{"formula": "monoclinic Ti₅MoC₆ (titanium molybdenum carbide)", "sg": "No. 12", "xc": "r2SCAN", "ρλ product along the least favorable axis [×10⁻¹⁶ Ω m²]": 15.5}
{"formula": "orthorhombic YPt₂Ge (yttrium platinum germanide)", "sg": "No. 62", "xc": "r2SCAN", "ρλ product along the least favorable axis [×10⁻¹⁶ Ω m²]": 44.9}